zinc-blende BP [F-43m], As on P's site, neutral / hybrid DFT (HSE06) / shortest As–B distance around As (×4): 2.03 angstrom / longitudinal force constant ΦL(As–B) for the 4 B atoms nearest to As: 10.4 eV/Å²